Calculated properties

[RPA@r2SCAN] Li3N (Cmcm): relative energy E_rel (reference: Pm-3m structure) = -2.61 meV/atom